First-principles data

(2×2)-O/Ru(0001) (0.25 ML, hcp hollow), intact adsorbed NH3, adsorbate coverage of 0.99 per nm² by r²SCAN on r²SCAN+rVV10 geometries => work function after adsorption 4.39 eV